Relaxed structures from a DFT study of the reaction SiMe3(NMe2) → SiMe3* + NMe2* (dissociative adsorption) on bare Ru(0001)

They can include metastable forms and reference structures, such as a clean host or a free molecule. Learned potentials proposed many of the starting structures, and made any amorphous part.

A slab (C5H15NRu64Si), relaxed in r2SCAN+rVV10 with the first 32 atoms held:
86
Lattice="10.788 0 0 -5.394 9.3427 0 0 0 25" pbc="T T F"
Ru 0 1.557 6
Ru 2.697 1.557 6
Ru 5.394 1.557 6
Ru 8.091 1.557 6
Ru -1.348 3.893 6
Ru 1.349 3.893 6
Ru 4.046 3.893 6
Ru 6.743 3.893 6
Ru -2.697 6.229 6
Ru 0 6.229 6
Ru 2.697 6.229 6
Ru 5.394 6.229 6
Ru -4.045 8.564 6
Ru -1.348 8.564 6
Ru 1.349 8.564 6
Ru 4.046 8.564 6
Ru 1.349 0.779 8.126
Ru 4.045 0.779 8.126
Ru 6.743 0.779 8.126
Ru 9.44 0.779 8.126
Ru 0 3.114 8.126
Ru 2.697 3.114 8.126
Ru 5.394 3.114 8.126
Ru 8.091 3.114 8.126
Ru -1.348 5.45 8.126
Ru 1.349 5.45 8.126
Ru 4.046 5.45 8.126
Ru 6.743 5.45 8.126
Ru -2.697 7.786 8.126
Ru 0 7.786 8.126
Ru 2.697 7.786 8.126
Ru 5.394 7.786 8.126
Ru -1.354 3.879 10.237
Ru 1.336 3.9 10.239
Ru -2.711 6.237 10.249
Ru 0.009 6.24 10.237
Ru 5.387 6.224 10.232
Ru -4.045 8.572 10.232
Ru -0.007 1.556 10.257
Ru 2.695 1.557 10.253
Ru 5.396 1.556 10.253
Ru 8.089 1.556 10.258
Ru 4.044 3.895 10.253
Ru 6.745 3.892 10.253
Ru 2.695 6.235 10.258
Ru -1.346 8.563 10.253
Ru 1.348 8.566 10.259
Ru 4.045 8.564 10.286
Ru 1.374 0.762 12.285
Ru 4.051 0.76 12.299
Ru 6.699 0.804 12.3
Ru 2.723 3.099 12.283
Ru 5.413 3.119 12.299
Ru 8.047 3.13 12.289
Ru 0.032 3.172 12.339
Ru 1.315 5.393 12.339
Ru 4.072 5.436 12.285
Ru -1.39 5.474 12.272
Ru 6.715 5.46 12.294
Ru -2.719 7.804 12.294
Ru -0.037 7.816 12.289
Ru 5.423 7.768 12.334
Ru 9.435 0.808 12.385
Ru 2.669 7.775 12.385
N 0.658 4.292 14.061
H 9.364 1.791 14.182
H 1.771 7.348 14.179
H 2.508 3.227 14.386
H -1.192 5.359 14.37
Si 4.292 8.416 14.387
C 9.533 0.931 14.888
C 1.673 3.705 14.934
C -0.361 4.88 14.927
C 2.597 7.637 14.886
H -0.32 1.189 15.39
H 2.832 6.703 15.401
H 8.691 1.01 15.58
H 1.236 2.924 15.57
H -0.823 4.112 15.563
H 2.126 4.472 15.576
H 0.072 5.663 15.563
H 2.107 8.338 15.566
H 5.531 6.666 15.663
C 5.428 7.75 15.747
H -4.364 8.189 15.665
H 5.009 7.994 16.73

A slab (C5H15NRu64Si), relaxed in r2SCAN+rVV10 with the first 32 atoms held:
86
Lattice="10.788 0 0 -5.394 9.3427 0 0 0 25" pbc="T T F"
Ru 0 1.557 6
Ru 2.697 1.557 6
Ru 5.394 1.557 6
Ru 8.091 1.557 6
Ru -1.348 3.893 6
Ru 1.349 3.893 6
Ru 4.046 3.893 6
Ru 6.743 3.893 6
Ru -2.697 6.229 6
Ru 0 6.229 6
Ru 2.697 6.229 6
Ru 5.394 6.229 6
Ru -4.045 8.564 6
Ru -1.348 8.564 6
Ru 1.349 8.564 6
Ru 4.046 8.564 6
Ru 1.349 0.779 8.126
Ru 4.045 0.779 8.126
Ru 6.743 0.779 8.126
Ru 9.44 0.779 8.126
Ru 0 3.114 8.126
Ru 2.697 3.114 8.126
Ru 5.394 3.114 8.126
Ru 8.091 3.114 8.126
Ru -1.348 5.45 8.126
Ru 1.349 5.45 8.126
Ru 4.046 5.45 8.126
Ru 6.743 5.45 8.126
Ru -2.697 7.786 8.126
Ru 0 7.786 8.126
Ru 2.697 7.786 8.126
Ru 5.394 7.786 8.126
Ru -0.003 1.55 10.225
Ru 5.403 1.567 10.246
Ru 8.085 1.567 10.247
Ru 1.348 3.897 10.242
Ru -1.352 8.551 10.242
Ru 1.336 8.573 10.24
Ru 2.68 1.567 10.253
Ru -1.348 3.898 10.267
Ru 4.044 3.894 10.252
Ru 6.743 3.892 10.256
Ru -2.697 6.234 10.261
Ru -0.007 6.23 10.261
Ru 2.694 6.232 10.261
Ru 5.392 6.227 10.253
Ru -4.045 8.563 10.254
Ru 4.04 8.565 10.257
Ru 1.319 0.788 12.293
Ru 4.001 0.801 12.277
Ru 9.451 0.787 12.283
Ru -0.003 3.118 12.324
Ru 2.687 3.132 12.295
Ru 5.393 3.142 12.301
Ru 8.056 3.099 12.308
Ru 1.374 5.437 12.295
Ru 4.049 5.435 12.301
Ru 6.706 5.455 12.299
Ru -2.746 7.815 12.293
Ru 2.724 7.778 12.292
Ru 5.409 7.787 12.299
Ru 0.036 7.851 12.347
Ru 6.711 0.754 12.37
Ru -1.371 5.446 12.38
H -1.767 6.369 14.128
N 0.657 8.977 14.062
H 4.194 0.694 14.368
H 2.502 7.904 14.391
Si -0.48 3.951 14.559
C 5.031 0.227 14.927
C -1.49 5.573 14.88
C 1.681 8.408 14.939
H 8.312 2.547 15.138
H 1.697 5.083 15.113
H -2.442 5.305 15.342
H 5.461 1.022 15.549
H -0.974 1.705 15.529
H 1.759 3.371 15.502
C 1.116 4.254 15.532
H 2.153 9.191 15.546
C -1.47 2.679 15.554
H -0.876 6.147 15.58
H 1.245 7.648 15.601
H -0.818 8.806 15.571
H -1.567 3.002 16.597
H 0.888 4.488 16.579

A slab (C5H15NRu64Si), relaxed in r2SCAN+rVV10 with the first 32 atoms held:
86
Lattice="10.788 0 0 -5.394 9.3427 0 0 0 25" pbc="T T F"
Ru 0 1.557 6
Ru 2.697 1.557 6
Ru 5.394 1.557 6
Ru 8.091 1.557 6
Ru -1.348 3.893 6
Ru 1.348 3.893 6
Ru 4.045 3.893 6
Ru 6.743 3.893 6
Ru -2.697 6.228 6
Ru 0 6.228 6
Ru 2.697 6.228 6
Ru 5.394 6.228 6
Ru -4.045 8.564 6
Ru -1.348 8.564 6
Ru 1.348 8.564 6
Ru 4.045 8.564 6
Ru 1.348 0.779 8.126
Ru 4.045 0.779 8.126
Ru 6.743 0.779 8.126
Ru 9.44 0.779 8.126
Ru 0 3.114 8.126
Ru 2.697 3.114 8.126
Ru 5.394 3.114 8.126
Ru 8.091 3.114 8.126
Ru -1.348 5.45 8.126
Ru 1.348 5.45 8.126
Ru 4.045 5.45 8.126
Ru 6.743 5.45 8.126
Ru -2.697 7.786 8.126
Ru 0 7.786 8.126
Ru 2.697 7.786 8.126
Ru 5.394 7.786 8.126
Ru 8.089 1.561 10.248
Ru 1.358 3.899 10.238
Ru 4.042 3.88 10.238
Ru 0.001 6.235 10.228
Ru 2.682 6.236 10.242
Ru 5.407 6.24 10.247
Ru 1.347 8.567 10.229
Ru 0.003 1.551 10.258
Ru 2.7 1.558 10.258
Ru 5.394 1.554 10.256
Ru -1.355 3.895 10.256
Ru 6.738 3.897 10.258
Ru -2.693 6.226 10.258
Ru -4.049 8.571 10.26
Ru -1.341 8.564 10.285
Ru 4.049 8.562 10.255
Ru 1.306 0.78 12.29
Ru 6.77 0.786 12.296
Ru 9.43 0.757 12.298
Ru -0.036 3.096 12.285
Ru 5.427 3.132 12.283
Ru 8.064 3.119 12.3
Ru 2.651 3.18 12.344
Ru -1.357 5.437 12.285
Ru 6.751 5.419 12.288
Ru 4.081 5.475 12.274
Ru 0.026 7.775 12.335
Ru 2.681 7.808 12.291
Ru 5.365 7.814 12.293
Ru 4.045 0.805 12.38
Ru 1.367 5.423 12.366
Ru -2.719 7.777 12.375
N 2.025 4.292 14.063
H 3.866 1.766 14.182
H -3.57 7.409 14.206
H 0.157 3.252 14.375
H 3.874 5.353 14.381
Si -1.041 8.418 14.407
C 4.165 0.937 14.884
C 1.014 3.686 14.928
C 3.047 4.867 14.937
C -2.715 7.612 14.908
H 5.11 1.27 15.317
H -2.499 6.636 15.348
H 1.448 2.869 15.519
H 3.368 0.967 15.633
H 3.509 4.089 15.559
H 0.584 4.433 15.608
H 2.616 5.643 15.582
H 0.234 6.72 15.704
H -3.178 8.269 15.65
H 1.1 8.262 15.681
C 0.114 7.803 15.776
H -0.303 8.048 16.76
